DFT results

| Formula | Symmetry | Theory | Formation energy from the elements [eV/atom] |
|---|---|---|---|
| Li₃Nb₁₂O₃₁ | No. 6 | DFT-r2SCAN | -2.79 |
| La₄O₄S₂Se | No. 38 | DFT-r2SCAN | -3.14 |
| Os₁₃Re₃ | No. 38 | DFT-r2SCAN | 0.11 |
| CeMg₄Rh₂ | No. 136 | DFT-r2SCAN | -0.48 |
| half-Heusler AsLiZn | No. 216 | r2SCAN+rVV10 | -0.61 |
| MoO₆Si₂ | No. 15 | r2SCAN+U | -2.68 |
| Sc3MnNi8 | R3m | DFT-r2SCAN | -0.43 |
| Ga₂SbSc₅ | No. 140 | r2SCAN+rVV10 | -0.74 |
| Al₃IrSc₃Si₂ | No. 189 | DFT-r2SCAN | -0.93 |
| Li4NiFe3(PO4)4 | Pm | r2SCAN+U | -2.34 |
| AlPd₅Sb | No. 62 | DFT-r2SCAN | -0.56 |
| InKSe₂ | No. 43 | r2SCAN+rVV10 | -1.07 |
| Se₃TaTl | No. 62 | HSE06+D3 | -0.71 |
| PrGaO3 | Pnma | r2SCANh | -2.94 |
| Mg₅N₄Zn | No. 59 | DFT-r2SCAN | -0.70 |
| AgPPd₅ | No. 123 | DFT-r2SCAN | -0.33 |
| Ga₅NiRh₆ | No. 71 | DFT-r2SCAN | -0.65 |
| Ca₃Ga₃N₅ | No. 2 | DFT-r2SCAN | -0.84 |
| BaP₁₀Si₇ | No. 1 | DFT-r2SCAN | -0.37 |
| Li₄Sn₃ | No. 71 | DFT-r2SCAN | -0.35 |
| La7Co2In3 | Cmmm | r2SCAN+rVV10 | -0.33 |
| LiMnN₂ | No. 122 | DFT-r2SCAN | -0.41 |
| half-Heusler CoMnSb | No. 216 | DFT-r2SCAN | -0.14 |
| Ca2GaGeN | P21/m | DFT-r2SCAN | -0.85 |
| NTi₃ | No. 167 | DFT-r2SCAN | -1.07 |
| S₃Sb₄Te₃ | No. 160 | HSE06+D3 | -0.18 |
| Na₂S₂Sn | No. 62 | r2SCAN+rVV10 | -0.98 |
| Ag3Au4 | Immm | DFT-r2SCAN | -0.07 |
| O₈SnTi₃ | No. 65 | r2SCANh | -2.96 |
| Al₂B₂CoMn₂ | No. 65 | DFT-r2SCAN | -0.44 |
| La2MnO2Se2 | Cmc21 | DFT-r2SCAN | -2.70 |
| In3CrO6 | Ia-3 | r2SCAN+U | -2.02 |